Calculated properties

- Pb₆Sb₄Te₇Tl₂ (R3̄m), non-spin-polarized: r2SCAN+rVV10 average volume per atom 33.3 A^3/atom